Calculated properties

Al4Mg (No. 12) by PET-OMAD-S (machine-learned potential) → lowest optical phonon at the zone centre (negative if imaginary) 140.9 cm⁻¹
PtPdTe2 (No. 164) by PET-OMAD-S (machine-learned potential) → lowest optical phonon at the zone centre (negative if imaginary) 65.12 cm⁻¹